Calculated properties

Q: What does r2SCAN+rVV10 give for wurtzite AlN with Ca on 8.33% of the cation sites and Si on 8.33% of the cation sites ((0001) film at 0% biaxial strain, one quasi-random Al40Ca4Si4N48 cell, uniform polarization reversal through the layered hexagonal structure)?
A: The average displacement of the anions with respect to the cations is 1.194 Å and the path-averaged effective charge of an anion is -2.98 e.

Q: What does r2SCAN+rVV10 give for Pca2₁ HfO2 (biaxial strain -2% in the (011) film plane, domain-wall-free switching along the path that swaps polar and spacer layers)?
A: The average displacement of the anions with respect to the cations is 0.594 Å and the path-averaged effective charge of an anion is -1.97 e.